Calculated properties

Within DFT-PBEsol, the (110) surface of Hf2Zr2NbN5 (space group I4mm) (6.7 Å film) is found to have a WF of 2.40 eV.
Within DFT-PBEsol, the (001) surface of Hf2Nb2C3 (space group C2/m) (5.3 Å film) is found to have a WF of 3.68 eV.
Within DFT-PBEsol, the (001) Mn₄Al₃ surface (space group #139) (10.4 Å thick film) is found to have a WF of 3.71 eV.
Within DFT-PBEsol, the (010) Ti₃MoCo₂Si₃ surface (space group #38) (16.1 Å thick film) is found to have a WF of 4.17 eV.
Within BEEF-vdW, the (110) Sc₂SbTe surface (space group #123) (5.8 Å thick film) (remark: doubtful) is found to have a WF of 3.97 eV.
Within hybrid DFT (HSE06), the (10-10) surface of MoPt5 (space group P-62m) (4.1 Å film) is found to have a WF of 5.50 eV.
Within DFT-PBEsol, a (110) surface slab of Ca₂YZn₃ (approximately 8 Å thick, with Ba on the outermost Ca sites) is found to have a WF of 2.72 eV.
A (100) surface slab of BaSr₈Ca₄ (around 7 Å in thickness, indices relative to the ordered structure's axes, outermost Ca exchanged for Na) was studied in DFT-PBEsol, where its WF equals 2.59 eV.
Within hybrid DFT (HSE06), a (100) film of CdCoOS (about 11 Å thick (on the ordered crystal's own axes)) is found to have a WF of 4.40 eV.
A (101̄0) surface slab of Mo₂Zn (film thickness ~12 Å, {211}-oriented with respect to the parent cubic axes, W in place of the outermost Mo) was studied in DFT (r2SCAN), where its WF equals 4.10 eV.
the (112̄0) Mg₄Pt₂InAl surface (space group #187) (11.2 Å thick film) was studied in HSEsol, where its WF equals 4.33 eV.
the (001) B31 NiSi surface (5.5 Å thick film) was studied in DFT (r2SCAN), where its WF equals 4.30 eV. In the lab, NiSi (Pnma) shows a work function of 4.82 eV.
the (100) W₅Mo₄ surface (space group #12) (18.9 Å thick film) was studied in hybrid DFT (HSE06), where its WF equals 3.92 eV.
the (110) ZrNbO₄ surface (space group #109) (4.8 Å thick film) was studied in DFT (LDA), where its WF equals 3.97 eV.
Within r²SCAN+SOC, the (110) orthorhombic Mo₂C surface (11.1 Å thick film) is found to have a WF of 3.80 eV. In the lab, Mo2C (phase not stated) shows a work function of 4.74 eV.
Tin-site bismuth in a sheet of HfSn₂S₆ (1 out of 8) was studied in TM, where its WF equals 6.57 eV.
Within DFT (r2SCAN), a (110) surface slab of Sc₂ZnGa (ca. 9 Å thick) is found to have a WF of 3.84 eV.
Within HISS, the (112̄0) TaMo₂CN₂ surface (space group #187) (4.3 Å thick film) is found to have a WF of 4.14 eV.
A (101) film of Hf3Zn2In (about 12 Å thick ({301} on the underlying tetragonal axes)) was studied in hybrid DFT (HSE06), where its WF equals 3.98 eV.
the (100) La₂ScGe₂ surface (space group #127) (11.2 Å thick film) was studied in DFT (r2SCAN) (remark: doubtful: the smearing may have much effect on the result), where its WF equals 2.38 eV.
the (001) Ni₈Ga₂Sb surface (space group #12) (5.5 Å thick film) was studied in DFT (r2SCAN), where its WF equals 4.63 eV.
A (101̄0) surface slab of ZrAuIn (slab thickness of about 12 Å, surface indexed in the ordered cell) was studied in DFT (LDA), where its WF equals 4.25 eV.
Within DFT (LDA), the (010) AgCuNiSn surface (space group #11) (8.6 Å thick film) is found to have a WF of 4.74 eV.
the (100) Y₈Ag₂Ga surface (space group #12) (8.4 Å thick film) was studied in DFT (LDA), where its WF equals 2.77 eV.
Within r²SCAN+SOC, the (100) surface of Sr2Pd2Bi3 (space group C2/m) (10.6 Å film) is found to have a WF of 3.09 eV.
the (110) Fe₃Pt₂Ni surface (space group #123) (5.6 Å thick film) was studied in DFT (r2SCAN), where its WF equals 4.84 eV.
the (110) TiTa₂NbC₄ surface (space group #99) (8.8 Å thick film) was studied in BEEF-vdW (remark: doubtful), where its WF equals 3.81 eV.
Within DFT (r2SCAN), the (110) surface of HfZr4C4N (space group I4/mmm) (7.0 Å film) is found to have a WF of 3.36 eV.
Within r²SCAN+D4, the (110) surface of Cu2STe (space group I-42d) (7.7 Å film) is found to have a WF of 5.42 eV.
Within v2-sregTM, the (110) surface of TiWN (space group I41md) (7.4 Å film) is found to have a WF of 3.70 eV.
Within DFT-PBEsol, the (101) Mg₅La₄Y surface (space group #123) (11.4 Å thick film) is found to have a WF of 3.01 eV.
Within DFT (r2SCAN), the (100) BaMgGaSn₂ surface (space group #119) (4.7 Å thick film) is found to have a WF of 3.25 eV.